At the HSE06 level, the point defect Sb_Sn in CaZnSn (#186) (substituted fraction x = 1/8) shows a density of electronic states g(E) within roughly 0.4 eV on either side of the Fermi level of 0.190 states/eV per atom.
At the HSE06 level, Ta4MoSi3C8 (P3m1) shows a density of electronic states g(E) within roughly 0.4 eV on either side of the Fermi level of 0.330 states/eV per atom.
According to r2SCAN+rVV10, CsV2S2O (#123) has a density of electronic states g(E) within roughly 0.4 eV on either side of the Fermi level of 0.298 states/eV per atom and a largest local magnetic moment (spin contribution) of 1.733 μB.
According to PBEsol, the point defect C_i (q = 0) in ZrNb2N3 (#155) (48 atoms/cell) has a density of electronic states g(E) within roughly 0.4 eV on either side of the Fermi level of 0.323 states/eV per atom.
At the HSE06 level, the point defect Co_Rh in Ir2RhGa4 (#139) (substituted fraction x = 1/4) shows a density of electronic states g(E) within roughly 0.4 eV on either side of the Fermi level of 0.313 states/eV per atom.
According to LDA, the point defect Va_Nb (q = 0) (site 1 of 3) in NbVC (#156) (36 atoms/cell) has a density of electronic states g(E) within roughly 0.4 eV on either side of the Fermi level of 0.691 states/eV per atom.
At the rMS-RPBEl level, a neutral B interstitial in Nb7Au (P4/mmm) (32-atom cell) shows a density of electronic states g(E) within roughly 0.4 eV on either side of the Fermi level of 0.853 states/eV per atom.
At the HSE06 level, Cl substituting for S in HfZrCS (P63mc) (1 in 8) shows a density of electronic states g(E) within roughly 0.4 eV on either side of the Fermi level of 0.213 states/eV per atom.
At the r2SCAN+SOC level, the point defect Zn_Ge (q = 0) in Ag2ZnGeTe4 (#121) (32 atoms/cell) shows a density of electronic states g(E) within roughly 0.4 eV on either side of the Fermi level of 0.314 states/eV per atom.
According to r2SCAN, the point defect Hf_Ta (14-fold site) in Ta8V (#139) (substituted fraction x = 1/24) has a density of electronic states g(E) within roughly 0.4 eV on either side of the Fermi level of 1.369 states/eV per atom.
According to LDA, Sc4CNSe2 (#10) has a density of electronic states g(E) within roughly 0.4 eV on either side of the Fermi level of 0.285 states/eV per atom.
At the PBEsol level, the point defect Ti_Te (q = 0) in Ti4BTe2 (#87) (28 atoms/cell) shows a density of electronic states g(E) within roughly 0.4 eV on either side of the Fermi level of 0.904 states/eV per atom.
According to r2SCAN, the point defect Ag_Ni (next to 4 Fe, 4 Ni and 4 Zn) in FeNi4Zn3 (#123) (dopant: Ag, 25%) has a density of electronic states g(E) within roughly 0.4 eV on either side of the Fermi level of 0.475 states/eV per atom, a spin polarization near the Fermi level of -33.72 %, a net spin magnetisation per cell of 3.454 μB and a largest local magnetic moment (spin contribution) of 3.138 μB.
At the r2SCAN level, Ti5Ga2Sn (#69) shows a density of electronic states g(E) within roughly 0.4 eV on either side of the Fermi level of 1.163 states/eV per atom.
At the r2SCAN level, a neutral Au-on-Pd antisite (site 2 of 2) in Pd3Au (I4/mmm) (32-atom cell) shows a density of electronic states g(E) within roughly 0.4 eV on either side of the Fermi level of 1.339 states/eV per atom.
According to PBEsol, the point defect Va_Al (q = 0) (next to 6 Al and 6 Hf) in Hf3VAl2C2 (#156) (32 atoms/cell) has a density of electronic states g(E) within roughly 0.4 eV on either side of the Fermi level of 0.533 states/eV per atom, a spin polarization near the Fermi level of 2.00 % and a largest local magnetic moment (spin contribution) of 0.033 μB.